Simulation summary

diamond cubic Si (Fd-3m), interstitial Li, charge +1, no free-carrier scattering | r2SCAN + T-matrix and Boltzmann transport (remark: this method missed its lab check on dopants that give free carriers) | lattice thermal conductivity at 300 K for a defect concentration of 1 × 10¹⁷ cm⁻³: 165 W/mK | lattice thermal conductivity (LTC) with 1 × 10^18 defects/cm^3 at T = 300 K: 164 W/mK | lattice thermal conductivity (LTC) with 1 × 10^19 defects/cm^3 at T = 300 K: 161 W/mK | phonon thermal conductivity at 300 K and a defect density of 1 × 10²⁰ cm⁻³: 138 W/mK | 300 K lattice thermal conductivity at a defect density of 1E21 cm-3: 88.4 W/mK
zinc-blende GaP, Cl substituting for P, charge +2, no free-carrier scattering | PBEsol (partly with r2SCAN force constants) + T-matrix and Boltzmann transport (remark: the same calculation in r2SCAN missed its lab check on dopants that give free carriers; the defect's scattering is probably a little low) | lattice thermal conductivity at 300 K for a defect concentration of 1 × 10¹⁷ cm⁻³: 96.3 W/mK | lattice thermal conductivity (LTC) with 1 × 10^18 defects/cm^3 at T = 300 K: 91.2 W/mK | lattice thermal conductivity (LTC) with 1 × 10^19 defects/cm^3 at T = 300 K: 69.1 W/mK | phonon thermal conductivity at 300 K and a defect density of 1 × 10²⁰ cm⁻³: 35.4 W/mK | 300 K lattice thermal conductivity at a defect density of 1E21 cm-3: 14.5 W/mK
w-AlN, Sn substituting for Al, charge -1, no free-carrier scattering, 1e20 defects/cm³, averaged over directions | HSE06 (partly with r2SCAN force constants) + T-matrix and Boltzmann transport (remark: the same calculation in r2SCAN missed its lab check on dopants that give free carriers; the defect's scattering is probably a little low) | lattice thermal conductivity κL at 300 K including only the force-constant perturbation of the defect: 128 W/mK
C (Fd-3m), substitutional Sb, charge +1, no free-carrier scattering | HSE06 (partly with r2SCAN force constants) + T-matrix and Boltzmann transport (remark: the same calculation in r2SCAN missed its lab check on dopants that give free carriers; rough, as it's largely extrapolated to long waves; from a small supercell, whose images affect the defect strongly) | 300 K lattice thermal conductivity at a defect density of 1E21 cm-3: 124 W/mK
bixbyite In2O3 (Ia-3), Hf on In's site, C2-symmetric In site, charge +1, no free-carrier scattering | PBEsol (partly with r2SCAN force constants) + T-matrix and Boltzmann transport (remark: the same calculation in r2SCAN missed its lab check on dopants that give free carriers; the defect's scattering is probably a little low) | lattice thermal conductivity at 300 K for a defect concentration of 1 × 10¹⁷ cm⁻³: 12.8 W/mK | lattice thermal conductivity (LTC) with 1 × 10^18 defects/cm^3 at T = 300 K: 12.8 W/mK | lattice thermal conductivity (LTC) with 1 × 10^19 defects/cm^3 at T = 300 K: 12.7 W/mK | phonon thermal conductivity at 300 K and a defect density of 1 × 10²⁰ cm⁻³: 12.2 W/mK | 300 K lattice thermal conductivity at a defect density of 1E21 cm-3: 9.62 W/mK
zinc-blende SiC, Ta substituting for Si, charge +1, no free-carrier scattering, 1e20 defects/cm³ | r2SCAN + T-matrix and Boltzmann transport (remark: this method missed its lab check on dopants that give free carriers; the defect's scattering is probably a little low) | κph at 300 K for a 20 nm phonon-boundary scattering length: 29.9 W/mK | κph at 300 K for a 100 nm phonon-boundary scattering length: 63.0 W/mK | κph at 300 K for a 1000 nm phonon-boundary scattering length: 93.3 W/mK
cubic BAs (F-43m), F on As's site, charge +1, 1 unpaired electron, F relaxed off the site, no free-carrier scattering, 1e20 defects/cm³ | PBEsol (partly with r2SCAN force constants) + T-matrix and Boltzmann transport (remark: the same calculation in r2SCAN missed its lab check on dopants that give free carriers; leaves out scattering by the defect's spin or reorientation; from a small supercell, whose images affect the defect strongly) | κph at 300 K for a 20 nm phonon-boundary scattering length: 14.6 W/mK | κph at 300 K for a 100 nm phonon-boundary scattering length: 29.1 W/mK | κph at 300 K for a 1000 nm phonon-boundary scattering length: 45.0 W/mK
alpha-Ga₂O₃, H substituting for O, charge +1, no free-carrier scattering, 1e20 defects/cm³, averaged over directions | HSE06 (partly with r2SCAN force constants) + T-matrix and Boltzmann transport (remark: the same calculation in r2SCAN missed its lab check on dopants that give free carriers) | κ_lat at 300 K with the defects modeled as pure mass disorder: 14.7 W/mK
zincite (ZnO), C substituting for Zn, charge +2, C relaxed off the site, no free-carrier scattering, averaged over directions | PBEsol (partly with r2SCAN force constants) + T-matrix and Boltzmann transport (remark: the same calculation in r2SCAN missed its lab check on dopants that give free carriers; the defect's scattering is probably a little low; rough, as an atom is too loosely held to be harmonic) | lattice thermal conductivity at 300 K for a defect concentration of 1 × 10¹⁷ cm⁻³: 46.0 W/mK | lattice thermal conductivity (LTC) with 1 × 10^18 defects/cm^3 at T = 300 K: 43.4 W/mK | lattice thermal conductivity (LTC) with 1 × 10^19 defects/cm^3 at T = 300 K: 32.8 W/mK | phonon thermal conductivity at 300 K and a defect density of 1 × 10²⁰ cm⁻³: 15.3 W/mK | 300 K lattice thermal conductivity at a defect density of 1E21 cm-3: 4.52 W/mK
β-Si₃N₄, averaged over directions | r2SCAN + Boltzmann transport (3- and 4-phonon and isotope scattering) (remark: this method missed its lab check; this method makes the pure crystal's conductivity far too high) | κph at 300 K for a 20 nm phonon-boundary scattering length: 25.0 W/mK | κph at 300 K for a 100 nm phonon-boundary scattering length: 66.4 W/mK | κph at 300 K for a 1000 nm phonon-boundary scattering length: 143 W/mK
zinc-blende Ge₀.₅Si₀.₅, Al substituting for Si, ordered model, charge -1, no free-carrier scattering, 1e20 defects/cm³ | PBEsol (partly with r2SCAN force constants) + T-matrix and Boltzmann transport (remark: the same calculation in r2SCAN missed its lab check on dopants that give free carriers; the change in the bonds probably reaches beyond the atoms calculated; the real, disordered material conducts heat much less well) | κph at 300 K for a 20 nm phonon-boundary scattering length: 8.55 W/mK | κph at 300 K for a 100 nm phonon-boundary scattering length: 20.1 W/mK | κph at 300 K for a 1000 nm phonon-boundary scattering length: 43.7 W/mK
ZnInGaO4 (R3m), Ti on Zn's site, ordered model, charge +2, no free-carrier scattering, 1e20 defects/cm³, averaged over directions | HSE06 (partly with r2SCAN force constants) + T-matrix and Boltzmann transport (remark: the same calculation in r2SCAN missed its lab check on dopants that give free carriers; the defect's scattering is probably a little low; the real, disordered material conducts heat much less well) | lattice thermal conductivity κL at 300 K including only the force-constant perturbation of the defect: 21.7 W/mK
periclase (MgO), Co substituting for Mg, charge +1, no free-carrier scattering, 1e20 defects/cm³ | HSE06 (partly with r2SCAN force constants) + T-matrix and Boltzmann transport (remark: the same calculation in r2SCAN missed its lab check on dopants that give free carriers) | κ_lat at 300 K with the defects modeled as pure mass disorder: 47.5 W/mK
wurtzite BeO (P63mc), vacancy on Be's site, charge -2, no free-carrier scattering, averaged over directions | r2SCAN + T-matrix and Boltzmann transport (remark: this method missed its lab check on dopants that give free carriers; the defect's scattering is probably a little low; a lower structure may have been missed; this charge state may not be the stable one) | lattice thermal conductivity at 300 K for a defect concentration of 1 × 10¹⁷ cm⁻³: 353 W/mK | lattice thermal conductivity (LTC) with 1 × 10^18 defects/cm^3 at T = 300 K: 349 W/mK | lattice thermal conductivity (LTC) with 1 × 10^19 defects/cm^3 at T = 300 K: 312 W/mK | phonon thermal conductivity at 300 K and a defect density of 1 × 10²⁰ cm⁻³: 178 W/mK | 300 K lattice thermal conductivity at a defect density of 1E21 cm-3: 64.5 W/mK
zinc-blende InP (F-43m), Hf substituting for In, charge +1, no free-carrier scattering, 1e20 defects/cm³ | PBEsol (partly with r2SCAN force constants) + T-matrix and Boltzmann transport (remark: the same calculation in r2SCAN missed its lab check on dopants that give free carriers) | κ_lat at 300 K with the defects modeled as pure mass disorder: 29.7 W/mK
zinc-blende BP (F-43m), interstitial Mg, charge +2, no free-carrier scattering, 1e20 defects/cm³ | PBEsol (partly with r2SCAN force constants) + T-matrix and Boltzmann transport (remark: the same calculation in r2SCAN missed its lab check on dopants that give free carriers; from a small supercell, whose images affect the defect strongly) | lattice thermal conductivity at 300 K with defect scattering from force-constant changes only (defect mass neglected): 295 W/mK
wurtzite GaN (P6₃mc), vacancy on the N sublattice, charge +1, no free-carrier scattering, averaged over directions | PBEsol (partly with r2SCAN force constants) + T-matrix and Boltzmann transport (remark: the same calculation in r2SCAN missed its lab check on dopants that give free carriers; the defect's scattering is probably a little low; a lower structure may have been missed; this charge state may not be the stable one) | lattice thermal conductivity at 300 K for a defect concentration of 1 × 10¹⁷ cm⁻³: 223 W/mK | lattice thermal conductivity (LTC) with 1 × 10^18 defects/cm^3 at T = 300 K: 216 W/mK | lattice thermal conductivity (LTC) with 1 × 10^19 defects/cm^3 at T = 300 K: 175 W/mK | phonon thermal conductivity at 300 K and a defect density of 1 × 10²⁰ cm⁻³: 89.8 W/mK | 300 K lattice thermal conductivity at a defect density of 1E21 cm-3: 33.0 W/mK
B3 AlAs, Li substituting for Al, charge -2, no free-carrier scattering, 1e20 defects/cm³ | PBEsol (partly with r2SCAN force constants) + T-matrix and Boltzmann transport (remark: the same calculation in r2SCAN missed its lab check on dopants that give free carriers; the defect's scattering is probably a little low; the change in the bonds probably reaches beyond the atoms calculated) | lattice thermal conductivity κL at 300 K including only the force-constant perturbation of the defect: 30.1 W/mK
zinc-blende InAs, P substituting for In, charge +2, no free-carrier scattering, 1e20 defects/cm³ | r2SCAN + T-matrix and Boltzmann transport (remark: this method missed its lab check on dopants that give free carriers; the defect's scattering is probably a little low; the host's gap nearly or wholly closes in this functional) | lattice thermal conductivity κL at 300 K including only the force-constant perturbation of the defect: 17.2 W/mK
sapphire (Al₂O₃), Pt substituting for Al, charge +1, no free-carrier scattering, 1e20 defects/cm³, averaged over directions | HSE06 (partly with r2SCAN force constants) + T-matrix and Boltzmann transport (remark: the same calculation in r2SCAN missed its lab check on dopants that give free carriers) | κ_lat at 300 K with the defects modeled as pure mass disorder: 26.4 W/mK
zinc-blende GaSb (F-43m), P on Sb's site, neutral, 1e20 defects/cm³ | PBEsol (partly with r2SCAN force constants) + T-matrix and Boltzmann transport (remark: the same calculation in r2SCAN missed its lab check; the host's gap nearly or wholly closes in this functional) | κ_lat at 300 K with the defects modeled as pure mass disorder: 23.6 W/mK | lattice thermal conductivity κL at 300 K including only the force-constant perturbation of the defect: 25.8 W/mK
alpha-Ge, Zn at an interstitial site, neutral, 1e20 defects/cm³ | HSE06 (partly with r2SCAN force constants) + T-matrix and Boltzmann transport (remark: the same calculation in r2SCAN missed its lab check; from a small supercell, whose images affect the defect strongly) | κph at 300 K for a 20 nm phonon-boundary scattering length: 6.79 W/mK | κph at 300 K for a 100 nm phonon-boundary scattering length: 12.7 W/mK | κph at 300 K for a 1000 nm phonon-boundary scattering length: 21.2 W/mK
zinc-blende GaAs (F-43m), Cu on Ga's site, charge -2, no free-carrier scattering, 1e20 defects/cm³ | PBEsol (partly with r2SCAN force constants) + T-matrix and Boltzmann transport (remark: the same calculation in r2SCAN missed its lab check on dopants that give free carriers; the defect's scattering is probably a little low; the change in the bonds probably reaches beyond the atoms calculated) | lattice thermal conductivity κL at 300 K including only the force-constant perturbation of the defect: 29.7 W/mK
monoclinic HfO₂ (P2₁/c), F substituting for O, threefold O site, charge +1, no free-carrier scattering, 1e20 defects/cm³, averaged over directions | r2SCAN + T-matrix and Boltzmann transport (remark: this method missed its lab check on dopants that give free carriers; the host's anharmonic force constants fit less well than usual) | κ_lat at 300 K with the defects modeled as pure mass disorder: 13.0 W/mK